Simulation summary

Within DFT-PBEsol, the (1 1 0) surface plane of S4 Sc5 Si1 (I4/m) (slab thickness = 5.8 Å) is found to have an E$_{surf}$ of 1.0 J/m2.
Br1 Cs1 F2 Sn1 (Cm) was studied in DFT-PBEsol, where its lowest zone-center optical phonon frequency (negative if imaginary) equals 45.97 cm^-1.